Simulation summary

## β-Ga2O3 (C2/m, No. 12), magnesium–germanium complex (Mg_Ga–Ge_Ga), charge 0, on the Ga site with 4 O at 1.84 to 1.87 Å and the Ga site with 6 O at 1.94 to 2.07 Å, atom: O with 1 Ge at 1.74 Å, 1 Ga at 1.98 Å and 1 Mg at 2.08 Å, 1.7 Å from the defect
r2SCAN ΔSCF results
remark: such values missed their lab check
O 1s BE shift referenced to the same crystallographic site in the pristine host: 0.36 eV
ΔE_B(O 1s) relative to the perfect-crystal O site average: 0.14 eV
initial-state contribution to the O 1s core-level shift relative to the same site in the perfect crystal: 0.20 eV
screening contribution to the O 1s binding-energy shift with respect to the corresponding site in the pristine crystal: 0.16 eV

## α-cristobalite SiO2 (101) with silanol number α_OH = 4.9 nm⁻² (single silanols), O atom (in CH3O3Zn; bonded to O and Zn; accepting an H bond from O) of the adsorbed product of the step O-ZnMe* + O3 → O-Zn(OOOMe)* (earlier: ZnMe2 binds at O-H and loses Me as CH4), coverage 0.61 per nm²
PBEsol ΔSCF on r2SCAN+rVV10 geometries results
remark: not checked against measurements; the product may have lower forms; less sure, as electrons probably drifted into a level that the hole pulls down
O 1s binding energy shift relative to O bonded to O in gas-phase O3: -3.68 eV